* H2O2-induced oxidation in water of the Ga–N linkage in a GaCl2(H2O)–NH2 cluster representing GaN, explicit solvation by 3 extra waters, 1 molar etchant, oxidation in more than one elementary step: LC-ωPBE-D3(BJ)/SMD//B3LYP-D4 (remark: this method missed its lab check; includes the metal's uptake of water; the metal may hold too few waters) free energy of the pre-reaction complex with respect to the isolated reactants at 25 °C 19.2 kJ/mol, G(TS1) − ΣG(isolated reactants) at 25 °C (Ga–O bond formation and 3 H transfers) 65.4 kJ/mol, G(intermediate) − G(separated reactants) at 25 °C (bond intact, new non-aqua ligand on the metal) 28.3 kJ/mol, Gibbs energy of the second transition state relative to the separated reactants (Ga-O forms, N-O forms, Ga-N breaks and O-O breaks, 25 °C) 194.1 kJ/mol, free energy of the product complex with respect to the isolated reactants at 25 °C -79.0 kJ/mol
* amorphous InGaZnO_x (In/Ga/Zn molar ratio 1/3/6), Ga atom (neighbours O at 1.79, 1.86, 1.88 and 1.88 Å; nearest metal Zn at 2.83 Å; 2.54 Å from the defect) at interstitial H (charge 0; as H on metal; nearest metals Ga at 1.8 Å, Ga at 2.5 Å, Zn at 2.7 Å, Zn at 3.1 Å and Zn at 3.3 Å): HSE06 on r2SCAN geometries (remark: a learned potential made the glass; this form is never the stable one in HSE06) atomic s spin population ρ_s in the PAW sphere -0.002 electrons, p contribution to the atom's net spin in its projector augmented-wave (PAW) sphere -0.003 electrons, n_d↑ − n_d↓ in the atom's PAW sphere 0.001 electrons
* the aqueous equilibrium [WO2(OH)2(H2O)2] + C6H6O2 ⇌ [WO(C6H4O2)(OH)2(H2O)] + 2 H2O, ligand, in any protonation state: catecholate: PBE0-D3(BJ)/SMD//B3LYP-D4 with 12 explicit outer waters (remark: not checked against measurements, and ωB97M-V/SMD's mean absolute error on binding constants is 1.8 log units) log10(K_eq) at T = 25 °C 6.0
* the reaction (CH3)3CNH2* → CH3C(CH2)(CH3)NH2* + H* on Ru(0001): harmonic transition-state theory on optB88-vdW//rev-vdW-DF2 (remark: the same calculation in rev-vdW-DF2 missed its lab check on barriers) log10 of the forward rate coefficient in s⁻¹ at 200 °C 6.5, log10 of the forward rate coefficient in s⁻¹ at 300 °C 7.5, log10 of the forward rate coefficient in s⁻¹ at 400 °C 8.3, log₁₀(k_−1/s⁻¹), reverse step, per site with θ = 1 for each reacting adsorbate, T = 300 °C 6.1, reactive sticking coefficient at 300 °C (log10) 0.0
* densified form of amorphous SiO2, one N2 molecule, most favorable site in one cell, center to nearest glass atom 2.83 Å before insertion, shortest contact after insertion 2.70 Å for N–O: PBE0-D3(BJ) on r2SCAN+rVV10 geometries (remark: not checked against measurements; the glass is a bond-switching model) dissolution energy (referenced to the free gas, negative if favorable) 0.11 eV
* aqueous cleavage of the B-N bond of B(OH)2-NHBH2 (a cluster model of boron nitride) by acid hydrolysis with H3O⁺, 1 M etchant, 3 more waters treated explicitly, associative channel: LC-ωPBE-D3(BJ)/SMD//B3LYP-D4 (remark: this method missed its lab check; probably too high, as the hydronium must stay beside the bond) free energy of the pre-reaction complex with respect to the isolated reactants at 25 °C 35.1 kJ/mol, Gibbs energy of activation Δ‡G for TS1 measured from the isolated reactants (formation of the B-O bond, 25 °C) 72.2 kJ/mol, G_rel of the 1st intermediate (adduct, T = 25 °C, referenced to separated reactants) 68.7 kJ/mol, Gibbs free energy of the second transition state (H transfer) relative to the separated reactants at 25 °C 99.8 kJ/mol, G_rel of intermediate 2 (adduct, 25 °C, reference: reactants at infinite separation) 68.1 kJ/mol, free energy of the product complex with respect to the isolated reactants at 25 °C 6.2 kJ/mol
* model 2 of the a-SiO2/a-InGaZnO4 interface with a nearby O vacancy and added N, depth in a-InGaZnO4 = 0.5 Å, relative to interface 1: r²SCAN (remark: one site in one model; includes a wider rearrangement of the stack; a lower structure may be missing; not checked against measurements) energy required to remove the N atom to a free atom, with the Fermi level at the VBM of amorphous InGaZnO4 1.29 eV, E_bind of N (isolated-atom reference, positive = stable against loss of the atom), E_F at mid-gap of amorphous InGaZnO4 2.80 eV, energy required to remove the N atom to a free atom, with the Fermi level at the CBM of amorphous InGaZnO4 4.78 eV
* interfacial Ta in the Ru(0001)/Ti-TiN(111) coincidence interface (Ti-terminated TiN), areal solute density 1/1.01 nm⁻², commensurate 16:13 surface cells, θ = 13.9°, ε(TiN) = 0.3%, 0.3%: RPBE (remark: not checked against measurements; an idealized interface, with no sites tried inside the TiN) lowest segregation energy, referenced to a substitutional site in bulk Ru (negative values favour segregation) -0.16 eV
* amorphous InGaZn4O7 capped with amorphous Al2O3, added F atom (bonded to 2 Al at 1.75 to 1.96 Å with an angle of 100°; 1.8 Å into the amorphous Al2O3 from the interface) at an O vacancy with added 2 F (charge 0; 0.9 Å into the amorphous Al2O3 from the interface) in a stack: PBEsol ΔSCF on HSE06 geometries (remark: atoms' shifts narrowly missed their lab check; one small model of the interface) F 1s BE vs. amorphous InGaZn4O7 VBM (calibrated to one measured line) 684.34 eV
* amorphous InGaZnO4 (cooled at 270 K/ps), In atom (with a share of the trapped electrons; neighbours O at 2.22, 2.24 and 2.36 Å; nearest metal Ga at 3.05 Å; 2.69 Å from the defect) at interstitial H (charge -1; as a hydroxyl; nearest metals Zn at 2.5 Å, In at 2.5 Å, In at 2.7 Å, Zn at 2.7 Å and Zn at 2.8 Å): LAK ΔSCF on r2SCAN geometries (remark: not checked against measurements; a learned potential made the glass; the structure isn't a minimum in HSE06; it may ionize in a larger cell; metals trap two of the electrons, and in HSE06 such forms are almost never as stable as charge +1; includes a lasting rearrangement of the glass; without the cell's charged background, about 0.2 eV higher per unit of positive charge) E_B(In 3d) − ⟨E_B(In 3d, defect-free film)⟩ -0.70 eV
* an extra Cu atom in amorphous SiO2 of ordinary density, built by bond switching, charge -1, mean over cells' lowest sites: r²SCAN (remark: the glass is a bond-switching model) Cu Bader charge 0.07 e, total spin moment of the cell 0 Bohr magnetons
* bare Cu(111), tetrakis(dimethylamido)zirconium adsorbed on a full inhibitor layer of acetylacetone (enol) (bound by Hacac → C5H7O2* + ½ H2; 2.7 per nm²), less one molecule per cell,, 1.48 nm² cell, gas at 10 Pa: transition-state theory on optB88-vdW//r2SCAN+rVV10 (remark: not checked against measurements; the inhibitors move aside, over an unknown barrier; with estimated vibrations) log10 of the equilibrium fractional coverage by the intact molecule at 250 °C, ignoring reactions -9.8
* β-Si3N4(0001) with NH2 and NH coverages of 6.0 and 6.0 nm⁻², etch step (*N)2(*NH)GeF + H2O(g) → (*N)2GeF(OH)···*NH2 (H2O adding across the Ge-N back bond (to *NH); Ge in place of the reacting Si atom), 1.50 nm² surface cell: RPBE//r2SCAN+rVV10 (remark: r2SCAN+rVV10 missed its lab check on barriers) E_a (from the adsorbed state) 1.79 eV, E_TS (relative to separated reactants) 1.59 eV, reverse activation barrier 0.75 eV
* surface reaction Ni(CO)4(ads) → Ni(CO)3(ads) + CO(ads) on Al/Ni-terminated NiAl(110) with preadsorbed Ni at a coverage of 22.4 nm⁻², surface cell area 0.94 nm²: harmonic transition-state theory on RPBE//rev-vdW-DF2 (remark: the surface itself rearranges; an adsorbed state may be short-lived; it may split as it lands; may be too fast, as any rise to the separated fragments isn't counted) log10 of the forward rate coefficient in s⁻¹ at 200 °C 5.3, log10 of the forward rate coefficient in s⁻¹ at 300 °C 6.6, log10 of the forward rate coefficient in s⁻¹ at 400 °C 7.5
* arsenic selenide (As2Se3) in C2/m, Se-site F (FSe), 4i site, CN = 3 (As), d_avg = 2.64 Å, each μ equal to that of the pure element: HSE (remark: not checked against measurements) energy of defect formation with the Fermi level at the gap centre -2.20 eV, q minimizing the formation energy E_f(q) at E_F = E_g/2 above the VBM 1 e, formation energy at the VBM for charge state +1 -2.71 eV, formation energy at the VBM for charge state -1 -1.57 eV
* HF-modified wurtzite ZnO(10-10) (6.0 molecules/nm² adsorbed on the clean surface), 1.34 nm² surface cell: r2SCAN+rVV10 (remark: a rebuilt layer, which a real surface needn't reach; from a provisional projection) mean ICOHP per H–O bond, added H with 1 O neighbours -9.09 eV, average covalent bond order ICOBI between H and O for newly added H bonded to 1 O 0.72